Calculated properties

RhNiCa2 (R3m)
functional: r²SCAN+rVV10
interband part of Im ε(ω) at a photon energy of 3 eV: 9.2
interband part of Im ε(ω) at a photon energy of 5 eV: 3.3

PtMnTi2 (P4/mmm)
functional: r2SCAN
interband part of Im ε(ω) at a photon energy of 3 eV: 13
interband part of Im ε(ω) at a photon energy of 5 eV: 12

In2Au6Mn (P42/mnm)
functional: r2SCAN
Vzz at the Mn nucleus: 1.94 ×10²¹ V/m²
(Vxx − Vyy)/Vzz at the Mn site: 0.81
Mn quadrupolar coupling magnitude: 15.4 MHz
highest zero-field quadrupole resonance frequency of the Mn nuclei: 4.22 MHz

L21 GaZrNi2
functional: r2SCAN
bare plasma frequency ωpl: 4.27 eV
RMS Fermi velocity: 3.48 ×10⁵ m/s
ρ·λ: 9.93 ×10⁻¹⁶ Ω m²

SnS (Amm2)
functional: r²SCAN+rVV10
reflectivity for light of wavelength 450 nm: 46 %
reflectivity for light of wavelength 550 nm: 46 %
reflectivity for light of wavelength 633 nm: 45 %
reflectivity for light of wavelength 650 nm: 44 %

Er2TbLi3Se6 (C2/m)
functional: r2SCAN
volume: 22.9 A^3/atom

BaZrAs2O8 (C2/m)
functional: r²SCAN shifted to the HSE06 gap
direct absorption edge (α = 1 μm⁻¹): 6.31 eV
theoretical absorption onset relative to the band gap: 0.58 eV
direct absorption edge (α = 10 μm⁻¹): 6.79 eV
direct absorption coefficient at 589 nm: 0.00 per μm
ideal solar cell efficiency for a 0.5 μm thick absorber with direct absorption only: 0.0 %

Zn6AuPtBa2 (Fm-3m)
functional: r2SCAN
reflectivity for light of wavelength 450 nm: 56 %
reflectivity for light of wavelength 550 nm: 50 %
reflectivity for light of wavelength 633 nm: 47 %
reflectivity for light of wavelength 650 nm: 46 %

Bi2CaO5 (P21/c)
functional: r2SCAN
Bi–O nearest-neighbor distance: 2.00 angstrom
Ca–O nearest-neighbor distance: 2.27 angstrom

Ir6RhMn (P4/mmm)
functional: r2SCAN
minimum Ir–Ir interatomic distance: 2.70 angstrom
Mn–Ir nearest-neighbor distance: 2.70 angstrom
Rh–Ir nearest-neighbor distance: 2.71 angstrom

Ti4AsTe5 (C2/m)
functional: r2SCAN
bare intraband plasma frequency ħω_p: 2.05 eV
smallest principal Drude plasma energy ħω_p: 1.17 eV
energy of the lowest plasmon mode: 17.87 eV
solar absorptance αs (opaque): 53 %
visible light transmittance of a 10 nm film: 42 %
hyperbolic bandwidth: 0.00 eV

pyroxene MnNaGe2O6
functional: r²SCAN+U
Mn 3d orbital occupancy per atom: 4.9
VBM-referenced center of mass of the occupied Mn 3d partial DOS: -3.73 eV
Ge 4s orbital occupancy per atom: 0.5
VBM-referenced center of mass of the occupied Ge 4s partial DOS: -8.45 eV
Ge 4p orbital occupancy per atom: 1.0
VBM-referenced center of mass of the occupied Ge 4p partial DOS: -5.29 eV

Ti3NiAl3Si2 (P-62m)
functional: r2SCAN
Vzz at the Ti nucleus: 0.13 ×10²¹ V/m²
(Vxx − Vyy)/Vzz at the Ti site: 0.69
Ti quadrupolar coupling magnitude: 0.792 MHz
highest zero-field quadrupole resonance frequency of the Ti nuclei: 0.161 MHz
Vzz at the Ni nucleus: -1.70 ×10²¹ V/m²
(Vxx − Vyy)/Vzz at the Ni site: 0.00

CoSrPH (P4/nmm)
functional: r2SCAN
interband part of Im ε(ω) at a photon energy of 3 eV: 4.4
interband part of Im ε(ω) at a photon energy of 5 eV: 4.8

Nb3ZrB4 (Pmm2)
functional: r2SCAN
elastic constant C44: 202 GPa
elastic constant C55: 185 GPa
elastic constant C66: 235 GPa

NpCoF6 (R-3m)
functional: r²SCAN+U
Co spin moment magnitude (with SOC): 2.64 μB
Np spin moment magnitude (with SOC): 2.48 μB
net spin magnetisation including spin-orbit coupling: 5.87 μB per formula unit

YBa2O3F (P4/nmm)
functional: r2SCAN
Ba 5p orbital occupancy per atom: 5.9
VBM-referenced center of mass of the occupied Ba 5p partial DOS: -10.95 eV
Y 4d orbital occupancy per atom: 1.4
VBM-referenced center of mass of the occupied Y 4d partial DOS: -1.70 eV
O 2p orbital occupancy per atom: 5.2
VBM-referenced center of mass of the occupied O 2p partial DOS: -0.96 eV

Ba3Y2H2O5 (Imm2)
functional: r2SCAN
conduction-band density-of-states effective mass: 4.4 m0
effective density of states in the conduction band at 300 K: 2.3e+20 cm^-3
energy separation to the next conduction band: 0.00 eV
hole effective mass mp*: 2.1 m0
valence-band density-of-states effective mass: 3.7 m0
Nv at 300 K: 1.8e+20 cm^-3

RbAg2Cd2Cl7 (I4/mmm)
functional: r²SCAN+rVV10
Cd–Cl nearest-neighbor distance: 2.54 angstrom
Ag–Cl nearest-neighbor distance: 2.68 angstrom
Rb–Cl nearest-neighbor distance: 3.64 angstrom

Zn2PtSr3 (Pnma)
functional: r2SCAN
bare plasma frequency ωpl: 2.14 eV
RMS Fermi velocity: 2.90 ×10⁵ m/s
ρ·λ: 34.0 ×10⁻¹⁶ Ω m²
lowest free-carrier plasma energy: 1.66 eV
largest principal plasma frequency: 2.82 eV
product of bulk resistivity and mean free path (ρ0λ) along the optimal axis: 22.1 ×10⁻¹⁶ Ω m²

IrLa4AsS2 (P2/m)
functional: r²SCAN+rVV10
elastic constant C44: 33.2 GPa
elastic constant C55: 47.4 GPa
elastic constant C66: 29.5 GPa
elastic constant C15: -20.0 GPa
elastic constant C25: 9.8 GPa
elastic constant C35: -8.4 GPa

RhTaO4 (Cmmm)
functional: r2SCAN
elastic constant C11: 531 GPa
elastic constant C12: 32.2 GPa
elastic constant C13: 197 GPa
elastic constant C22: 477 GPa
elastic constant C23: 158 GPa
elastic constant C33: 543 GPa

NpKCl6 (R-3)
functional: r²SCAN+rVV10
average Bader volume per K atom: 23.4 Å^3
average Bader volume per Np atom: 16.8 Å^3
average Bader volume per Cl atom: 30.9 Å^3

RbTl(BH4)2 (R-3m)
functional: r2SCAN
theoretical direct band gap: 5.02 eV
theoretical Eg (with SOC): 4.57 eV